Simulation summary

| Crystal | Symmetry | Functional | Volume [Å3/atom] |
|---|---|---|---|
| double perovskite LiSr2ReO6 | Fm-3m | r²SCAN+rVV10 | 11.9 |